{"compound": "Ta2Ca4O9", "space_group": "P63/m, No. 176", "method": "DFT-r2SCAN", "min. optical phonon freq. at Γ (imag. as negative) [cm-1]": -77.60, "⟨ε∞⟩": 3.509, "mean long-wavelength refractive index": 1.873, "optical anisotropy Δn (ne − no)": -0.118}
{"compound": "In2Ga2STeSe2", "space_group": "Pm", "method": "rVV10", "remark": "doubtful: the gap is so narrow that the bands may be crossed or inverted", "theoretical band gap [eV]": 0.12}
{"compound": "In2Cu6N", "space_group": "Fm-3m, No. 225", "method": "DFT-PBEsol", "enthalpy of formation [eV atom⁻¹]": 0.18}
{"compound": "NbTaMg4N6", "space_group": "C2, No. 5", "method": "DFT-PBEsol", "speed of sound (shear waves, polycrystal) [km s⁻¹]": 4.789, "Debye temperature (elastic) [K]": 723.3}